First-principles data

Ag2 Al1 Ba2 (Immm, No. 71) | HSE12s | density of states within about 0.2 eV of the Fermi level 0.637 states/eV per atom
Zr4AlSiN2 (P-6m2) | r2SCAN | density of states within about 0.2 eV of the Fermi level 0.375 states/eV per atom
Cu3 Mo1 (Fm-3m, No. 225) | PBEsol | density of states within about 0.2 eV of the Fermi level 0.760 states/eV per atom | mean Fermi velocity 2.602 10⁵ m/s
PtNi3Si2 (P4mm) | LDA | density of states within about 0.2 eV of the Fermi level 0.198 states/eV per atom
Ca2PdAu (Fm-3m), +0.5% biaxial strain in the (110) plane | SOGGA | density of states within about 0.2 eV of the Fermi level 0.463 states/eV per atom | mean Fermi velocity 6.928 10⁵ m/s | energy relative to the unstrained cell 0.312 meV/atom | mean in-plane stress, positive in tension 0.505 GPa
Au1 Mo1 Pt1 Ta1 (Pmmm, No. 47) | MN12-SX | density of states within about 0.2 eV of the Fermi level 0.480 states/eV per atom | mean Fermi velocity 5.363 10⁵ m/s
RuCuAl4 (P3m1) | HSE03 | density of states within about 0.2 eV of the Fermi level 0.479 states/eV per atom
Ca2 La2 Rh1 (P4/mmm, No. 123) | r2SCAN | density of states within about 0.2 eV of the Fermi level 0.887 states/eV per atom | Drude plasma energy (mean over directions) 2.848 eV | Drude plasma energy (in the basal plane) 2.917 eV | Drude plasma energy (along c) 2.705 eV | resistivity times mean free path, ρλ (mean over directions) 23.38 10⁻¹⁶ Ω m² | resistivity times mean free path, ρλ (in the basal plane) 22.73 10⁻¹⁶ Ω m²
C1 Ge3 Sn1 V3 (P3m1, No. 156), with the lattice vectors of SnSi3CGe3 | PBEsol+SOC | density of states within about 0.2 eV of the Fermi level 1.027 states/eV per atom | largest spin moment on one atom 1.150 μB | largest orbital moment on one atom, in size 0.029 μB
Nb1 S1 Te1 (P3m1, No. 156), with the lattice vectors of VSTe | rVV10 | density of states within about 0.2 eV of the Fermi level 0.818 states/eV per atom
AgLa (Pm-3m), on the lattice of MgLa | r2SCAN | density of states within about 0.2 eV of the Fermi level 0.853 states/eV per atom | mean Fermi velocity 5.095 10⁵ m/s
Ca2SbPtN2 (Pmmm) | r2SCAN | density of states within about 0.2 eV of the Fermi level 0.347 states/eV per atom | Drude plasma energy (mean over directions) 4.831 eV | resistivity times mean free path, ρλ (mean over directions) 15.51 10⁻¹⁶ Ω m²
Al4 Au1 Ga2 La1 (P4/mmm, No. 123) | r2SCAN | density of states within about 0.2 eV of the Fermi level 0.213 states/eV per atom
Ni1 Pd1 Pt1 Si3 (R3m, No. 160) | r2SCAN | density of states within about 0.2 eV of the Fermi level 0.333 states/eV per atom
Co1 F6 Lu1 (R-3, No. 148) | PBEsol | density of states within about 0.2 eV of the Fermi level 0.862 states/eV per atom | spin polarisation near the Fermi level -100 % | shear modulus (Hill average) 21.18 GPa | Young's modulus (Hill average) 37.61 GPa | elastic constant C11 36.82 GPa | elastic constant C12 -22.29 GPa
Au5 Pt3 (R-3m, No. 166) | PBEsol (remark: doubtful) | density of states within about 0.2 eV of the Fermi level 0.479 states/eV per atom
rock-salt ZrN (Fm-3m) | PBEsol | density of states within about 0.2 eV of the Fermi level 0.325 states/eV per atom | mean Fermi velocity 10.39 10⁵ m/s
In1 Lu1 Mg2 Y2 (P-3m1, No. 164), +0.75% (0001) biaxial strain | OFR2 | density of states within about 0.2 eV of the Fermi level 0.782 states/eV per atom | energy relative to the unstrained cell 1.111 meV/atom | mean in-plane stress, positive in tension 1.060 GPa
WC-type HfS, +1.2% (11-20) biaxial strain | LDA | density of states within about 0.2 eV of the Fermi level 0.064 states/eV per atom
hR24-WB3 | vdW-DF3-opt2 | density of states within about 0.2 eV of the Fermi level 0.103 states/eV per atom
Mo3Ni (Pm-3n) | r2SCAN+rVV10 | density of states within about 0.2 eV of the Fermi level 1.043 states/eV per atom
CoCu2Ag2 (P3m1), at 16 GPa | r2SCAN+rVV10 | density of states within about 0.2 eV of the Fermi level 0.353 states/eV per atom | spin polarisation near the Fermi level -21.80 % | largest spin moment on one atom 1.892 μB
Ca2 In1 Mo1 N1 (P4/mmm, No. 123) | PBEsol+SOC | density of states within about 0.2 eV of the Fermi level 0.839 states/eV per atom | largest spin moment on one atom 0.961 μB | largest orbital moment on one atom, in size 0.016 μB
BaMgAg2Si (I-4m2), on the lattice of BaMgAg2Al | HSE06 | density of states within about 0.2 eV of the Fermi level 0.369 states/eV per atom